Computed values

* Ti2InC [P63/mmc], +3.6% biaxial strain in the (10-10) plane, other dimensions held: HSE06 DOS within ~0.2 eV of EF 0.235 states/eV per atom
* Tl2ZrF6 [P-3m1]: TPSSh calculated VBM–CBM gap 5.7 eV